Compound	Space group	Theory	Unit-cell edge length a [angstrom]	Unit-cell parameter c [angstrom]
WN	P-3m1	DFT-PBEsol	2.824	5.754